- SrMg<sub>2</sub>Sb<sub>2</sub>O<sub>8</sub> [#147]: DFT-PBEsol E<sub>form</sub> -2.0 eV atom⁻¹
- brookite TiO2 [Pbca]: optB88-vdW (remark: doubtful: it includes the strain energy of another functional's geometry) E<sub>form</sub> -3.3 eV atom⁻¹; vs experiment: formation enthalpy = -941.8 kJ/mol, or -3.254 eV/atom (brookite, 298 K)
- WRu<sub>2</sub>Zn [#225]: PET-OMat-S (machine-learned potential) E<sub>form</sub> -0.1 eV atom⁻¹
- ordered Hg<sub>0.5</sub>Zn<sub>0.5</sub>Te [#31]: DFT-PBEsol E<sub>form</sub> -0.3 eV atom⁻¹
- beta-zirconium(IV) molybdate: DFT (r2SCAN) E<sub>form</sub> -2.6 eV atom⁻¹
- La<sub>4</sub>Ir<sub>4</sub>ZnPd<sub>3</sub> [#10]: DFT (r2SCAN) E<sub>form</sub> -0.7 eV atom⁻¹
- Rh2In3 [P-3m1]: PET-OMAD-S (machine-learned potential) E<sub>form</sub> -0.4 eV atom⁻¹
- YbZnSn [#186]: MACE-MPA-0 (machine-learned potential) E<sub>form</sub> -0.6 eV atom⁻¹
- VMoSi [P-62m]: r²SCAN+SOC (remark: doubtful: it includes the strain energy of another functional's geometry) E<sub>form</sub> -0.4 eV atom⁻¹
- Ta4MoW3N4 [I4mm]: PET-OMat-S (machine-learned potential) E<sub>form</sub> -0.7 eV atom⁻¹
- strontium tin oxide [#167]: DFT-PBEsol E<sub>form</sub> -2.3 eV atom⁻¹
- Cu<sub>3</sub>GeO<sub>4</sub> [#31]: DFT (r2SCAN) E<sub>form</sub> -0.9 eV atom⁻¹
- Fe3AlGe [R-3m]: MACE-MPA-0 (machine-learned potential) E<sub>form</sub> -0.2 eV atom⁻¹
- PtAl4Si [R-3m]: MACE-MPA-0 (machine-learned potential) E<sub>form</sub> -0.5 eV atom⁻¹
- Zr4ZnGa [P4/mcc]: r²SCAN+SOC (remark: doubtful: it includes the strain energy of another functional's geometry) E<sub>form</sub> -0.4 eV atom⁻¹
- CaBi<sub>2</sub>O<sub>6</sub> [#162]: DFT-PBEsol E<sub>form</sub> -1.4 eV atom⁻¹